Calculated properties

Within LDA, tetragonal HfO2 (P42/nmc) with Si on 12.5% of cation sites in a layer-by-layer filling of adjacent cation planes normal to the polar phase's c axis (σ = 0, Hf28Si4O64 supercell) (remark: the same calculation in r2SCAN+rVV10 missed its lab check; the tetragonal cell is distorted, and is tetragonal only on average) is found to have an energy relative to the antipolar Pbca phase of -119.2 meV per formula unit.
tetragonal (P42/nmc) Hf0.5Zr0.5O2 with Si on 12.5% of the cation sites (stress-free, one quasi-random Hf14Zr14Si4O64 cell) was studied in HSE06 on r²SCAN+rVV10 geometries (remark: the same calculation in r2SCAN+rVV10 missed its lab check; the tetragonal cell is distorted, and is tetragonal only on average), where its energy relative to the antipolar Pbca phase equals -139.5 meV per formula unit.
tetragonal (P42/nmc) ZrO2 with Si on 9.38% of the cation sites (stress-free, one quasi-random Zr29Si3O64 cell) was studied in GGA-PBEsol (remark: the same calculation in r2SCAN+rVV10 missed its lab check), where its energy relative to the antipolar Pbca phase equals -101.2 meV per formula unit.